Simulation summary

TiTa2NbAl12 (space group Pmmm), neutral Al vacancy (site 1 of 6), 32-atom cell by PBE → density of electronic states g(E) within roughly 0.4 eV on either side of the Fermi level 0.369 states/eV per atom
InBP2 (space group No. 156) by r2SCAN+D3(BJ) → density of electronic states g(E) within roughly 0.4 eV on either side of the Fermi level 0.092 states/eV per atom
Ti3MoSi3Ge (space group Pmm2), under -2.4% of biaxial strain in the (001) plane (on the ordered crystal's own axes) by PBEsol → density of electronic states g(E) within roughly 0.4 eV on either side of the Fermi level 0.629 states/eV per atom
HfZrN2 (space group No. 129) by PBE → density of electronic states g(E) within roughly 0.4 eV on either side of the Fermi level 0.315 states/eV per atom